Computed values

Task: estimate the hybrid DFT (HSE06) result for a defect pair of a chlorine substitutional on oxygen and an yttrium substitutional on zirconium in m-zirconia (charge -1, spin 1/2, on the O site with 3 Zr at a mean 2.09 Å, about C1 symmetry, nucleus: Zr with 7 O at 2.06 to 2.29 Å, 3.11 Å from the atom with the most spin) (remark: hardly checked against measurements for such a metal; the orbital term is left out, and may be large; the isotropic part lacks core polarization).
Answer: axial ⁹¹Zr hyperfine coupling b (A∥ = a + 2b) -6.97 MHz

Q: What does DD-PBE0 on HSE06 geometries give for a defect pair of an aluminum substitutional on hafnium and a niobium substitutional on hafnium in monoclinic hafnium oxide (P2_1/c, no. 14) (charge +1, spin 1/2, about C1 symmetry, nucleus: Hf with 7 O at 2.03 to 2.32 Å, 2.32 Å from the atom with the most spin) (remark: a lower, rearranged state exists)?
A: The net spin on the atom (in its Voronoi cell) is -0.009 electrons.

Task: estimate the rev-vdW-DF2 result for the reaction Ru(CH2CHCHCH2)(CO)3* → Ru(CO)3* + CH2CHCHCH2* on Ru(0001) precovered with 7.5 NH per nm² (1.59 nm² cell) (remark: this method missed its lab check on clean surfaces' barriers; a ligand is bound by another atom than usual; the layer has a lower arrangement that the search missed; no saddle, and the path may rise further).
Answer: energy of the proposed path's top above the adsorbed reactant 1.14 eV

Q: What does G0W0@ωB97X-D3(BJ)//ωB97X-D3(BJ) give for gaseous InCl3(py) (name: trichloro(pyridine)indium) (remark: not checked against measurements)?
A: The binding energy of occupied level 8 (counted from the highest, with levels of like energy grouped) is 14.3 eV, the binding energy of occupied level 9 (counted from the highest, with levels of like energy grouped) is 14.4 eV, the binding energy of occupied level 10 (counted from the highest, with levels of like energy grouped) is 15.3 eV, the binding energy of occupied level 11 (counted from the highest, with levels of like energy grouped) is 16.2 eV, the binding energy of occupied level 12 (counted from the highest, with levels of like energy grouped) is 17.5 eV and the binding energy of occupied level 13 (counted from the highest, with levels of like energy grouped) is 17.6 eV.

Task: estimate the r²SCAN with HSE06 band edges result for a platinum substitutional on gallium in cubic Ga3AlP4 (P-43m, no. 215) (chemically ordered alloy) (remark: spin-orbit coupling matters here, and is left out; less sure for a partly filled d or f shell; a charge may not be stable).
Answer: transition level above valence band (+2/+1) 0.05 eV, transition level below conduction band (+2/+1) 2.24 eV, transition level above valence band (-2/-3) 2.24 eV and transition level below conduction band (-2/-3) 0.05 eV

Task: estimate the RPBE//rev-vdW-DF2 result for the reaction SiHCl3* → SiHCl2* + Cl* on Ru/Si-terminated CsCl-type RuSi(110) precovered with 14.4 Si per nm² (0.97 nm² cell) (remark: the surface itself rearranges).
Answer: reverse activation barrier from the separately adsorbed products 1.46 eV and energy of the transition state relative to the gas-phase reactant 1.20 eV

Task: estimate the hybrid DFT (HSE06) result for interstitial O near the Al2O3/Al0.25Ga0.75N(0001) interface (5.9 Å into the Al0.25Ga0.75N from interface 1, the Ga face, (0001), of Al0.25Ga0.75N against Al2O3, bonded to 1 Al + 3 Ga at charge +2, bonded to 1 Al + 2 Ga at charge -2) (remark: one site in one model; a metastable level; its depth differs with its charge; this method missed its lab check).
Answer: transition level above valence band of Al0.25Ga0.75N (-1/-2) 2.48 eV, transition level below conduction band of Al0.25Ga0.75N (-1/-2) 1.23 eV, transition level above valence band of amorphous Al2O3 (-1/-2) 2.68 eV and transition level below conduction band of amorphous Al2O3 (-1/-2) 2.75 eV

Task: estimate the DFT (r2SCAN) result for a defect pair of a scandium substitutional on hafnium and a hydrogen interstitial defect in HfZrO4 (HZO) (Pc, no. 7) (total magnetic moment 1 μB for q = -1 and 0 μB for q = -2) (remark: one charge is never the lowest (negative U); the host also self-traps holes; such energies were too low in their lab check).
Answer: vertical emission energy if radiative (hole capture at charge -2) 0.29 eV

Task: estimate the DD-RSH-CAM result for K on Nb's site in ferroelectric LiNbO3 (R3c).
Answer: transition level above valence band (+4/+2) 2.18 eV, transition level below conduction band (+4/+2) 4.02 eV, transition level above valence band (+2/0) 2.62 eV, transition level below conduction band (+2/0) 3.58 eV, transition level above valence band (0/-2) 2.87 eV and transition level below conduction band (0/-2) 3.32 eV

Task: estimate the LAK on r²SCAN geometries result for an O atom (bonded to 4 Zn; 2.84 Å from the defect) at an O vacancy holding one H (charge -1; as H on metal; the missing O was bonded to 1 In and 2 Zn; nearest metals Zn at 1.2 Å, In at 1.8 Å, Zn at 2.0 Å, Zn at 3.2 Å and Zn at 3.3 Å) in non-crystalline In–Ga–Zn oxide with [In]:[Ga]:[Zn] = 2:1:3 (remark: such values missed their lab check; a learned potential made the glass; it may ionize in a larger cell; metals trap two of the electrons, and in HSE06 such forms are almost never as stable as charge +1).
Answer: quadrupole coupling C_Q of ¹⁷O 1.26 MHz

Q: What does LAK on r²SCAN geometries give for an O atom (bonded to 2 Ga and 1 Zn; 3.26 Å from the defect) at interstitial H (charge -1; as H on metal; nearest metals Zn at 1.7 Å, Zn at 1.7 Å, Ga at 2.6 Å, Ga at 3.0 Å and Zn at 3.6 Å) in non-crystalline In–Ga–Zn oxide with [In]:[Ga]:[Zn] = 1:3:2 (remark: such values missed their lab check; a learned potential made the glass; usually not the lowest form at this charge)?
A: The quadrupole coupling C_Q of ¹⁷O is -3.61 MHz.

Task: estimate the HSE06 on r²SCAN geometries result for a Ga atom (bonded to 5 O; 3.14 Å from the defect) at interstitial H (charge -1; as a hydroxyl; nearest metals In at 2.5 Å, In at 2.6 Å, In at 2.7 Å, Ga at 2.8 Å and Ga at 3.1 Å) in amorphous In-Ga oxide (In:Ga = 2:1) (remark: such values missed their lab check; a learned potential made the glass; metals trap two of the electrons, and in HSE06 such forms are almost never as stable as charge +1; includes a lasting rearrangement of the glass).
Answer: quadrupole coupling C_Q of ⁷¹Ga 16.0 MHz

Q: What does binary-encounter-Bethe (BEB) theory on G0W0 levels//ωB97X-D3(BJ) give for gaseous HCOOH (name: formic acid) (remark: not checked against measurements)?
A: The electron-impact ionization rate coefficient (Maxwellian electrons, kT = 2 eV) is 4.5e-17 m³/s, the electron-impact ionization rate coefficient (Maxwellian electrons, kT = 3 eV) is 5e-16 m³/s, the electron-impact ionization rate coefficient (Maxwellian electrons, kT = 5 eV) is 4.3e-15 m³/s and the electron-impact ionization rate coefficient (Maxwellian electrons, kT = 10 eV) is 2.8e-14 m³/s.

Q: What does DFT (r2SCAN) give for a defect pair of an oxygen substitutional on nitrogen and an yttrium substitutional on aluminum in wurtzite aluminum nitride (P6_3mc, no. 186) (charge -1, atom: O with 3 Al at 1.76 to 1.93 Å and 1 Y at 2.18 Å, part of the defect)?
A: The Bader charge of O (ground state) is -1.72 e.

Task: estimate the DD-PBE0 on HSE06 geometries result for Tc on Si's site in beta-Si3N4 (P63/m) (charge -2, spin 1/2, about C1 symmetry, nucleus: N with 2 Si at 1.64 Å and 1 Tc at 2.05 Å, 2.05 Å from the atom with the most spin).
Answer: isotropic ¹⁴N hyperfine coupling a 0.02 MHz, axial ¹⁴N hyperfine coupling b (A∥ = a + 2b) 2.37 MHz and net spin on the atom (in its Voronoi cell) 0.050 electrons

Task: estimate the HISS + one-dimensional multiphonon theory with HSE06 coupling result for a hydrogen interstitial defect in 3C-gallium phosphide (net magnetization 1 μB (q = 0), 0 μB (q = -1), metastable geometry for q = 0) (remark: one charge is never the lowest (negative U); from an extrapolated curve; such values missed their lab check badly, and real capture can be far faster).
Answer: direct multiphonon capture cross-section at 300 K (hole capture at charge -1) 2e-15 cm²

Q: What does ωB97M-V//r²SCAN+rVV10 give for the reaction Zr(Me2amd)* + F* + H(Me2amd)(g) → Zr(Me2amd)2* + HF(g) (Me2amd = N,N'-dimethylacetamidinate) at a top Zr atom (originally bonded to 6 F) on ZrF4 (β polymorph), (-111) surface (1.80 nm² surface cell) (remark: not checked against measurements)?
A: The reaction energy of the ligand's uptake is 1.05 eV.

Task: estimate the DFT (r2SCAN) result for an In atom (with a share of the trapped electrons; neighbours O at 2.09, 2.10, 2.21 and 2.29 Å; nearest metal In at 2.97 Å; 1.62 Å from the defect) at an O vacancy (charge 0; the missing O was bonded to 4 In; nearest metals In at 1.6 Å, In at 1.9 Å, In at 2.0 Å, In at 2.7 Å and In at 3.6 Å) in amorphous In-Ga-Zn oxide (In:Ga:Zn = 4:1:1) (remark: a learned potential made the glass).
Answer: gain of s electrons in the atom's sphere (relative to the same atom without the defect) 0.09

Q: What does TASK give for an O vacancy near the interface of amorphous ZrO2 on amorphous Al2O3 (4.1 Å into the amorphous Al2O3 from interface 1, at a site bonded to 3 Al) (remark: one site in one model; includes a wider rearrangement of the stack; not converged with the cell's size; the same calculation in HSE06 missed its lab check)?
A: The transition level above valence band of amorphous ZrO2 (+1/0) is 3.93 eV.

Task: estimate the r²SCAN+rVV10//rev-vdW-DF2 result for the reaction CoH(PF3)4(g) + 2 SiH2I2(g) → CoSi2(s) + 4 PF3(g) + 1/2 H2(g) + 4 HI(g) (remark: this method missed its lab check, putting depositions too far uphill).
Answer: electronic reaction energy 4.03 eV, reaction free energy with each gas at 1 bar (200 °C) -0.10 eV, reaction free energy with each gas at 1 bar (300 °C) -0.87 eV and reaction free energy with each gas at 1 bar (400 °C) -1.63 eV

Task: estimate the optB86b-vdW result for a bilayer of α-In2Se3-type Al2Se3 (fourfold side down) in AbBcA BaAcB stacking (stacking sequence read from the bottom up, capital letters denote anions) (remark: not checked against measurements; rough, as the gap is nearly or fully closed; sensitive to the choice of valence shells).
Answer: interlayer spacing between the facing atomic planes 3.260 Å

Q: What does PBE0-D3(BJ)//ωB97X-D3(BJ) give for the WBr5···CH3CH(CH3)OH reactant complex on the gas-phase protonolysis pathway to W(CH3CH(CH3)O)Br4 + HBr (doublet spin state) (remark: not checked against measurements; strong spin-orbit coupling is left out)?
A: The enthalpy at 298 K relative to the separated reactants is -78.9 kJ/mol.

Q: What does HISS give for a Ga vacancy near the interface of Al2SiO5 on GaN(0001) (1.5 Å into the GaN from interface 2, the N face, (000-1), of GaN against Al2SiO5, at a site bonded to 4 N) (remark: one site in one model; a metastable level in HSE06; the defect moves or rebonds away from this site; the same calculation in HSE06 missed its lab check)?
A: The transition level above valence band of GaN (+2/-1) is 2.10 eV and the transition level above valence band of GaN (+1/0) is 2.17 eV.

Q: What does harmonic transition-state theory on r²SCAN+rVV10//rev-vdW-DF2 give for the reaction NiCp2* → Ni(Cp)* + (Cp)* on Ni/Si-terminated NiSi(111) precovered with 5.2 Cl per nm² (1.54 nm² cell) (remark: the same calculation in rev-vdW-DF2 missed its lab check on clean surfaces' barriers; the layer rearranges into a higher form than its reference, and a lower one may exist; the search may have missed a lower arrangement of the layer; any barrier to entering the layer is left out; DFT didn't follow the whole path; may be too fast, as any rise to the separated fragments isn't counted)?
A: The log10 of the reaction probability per collision from the gas (300 °C, if the layer doesn't block it) is -11.9.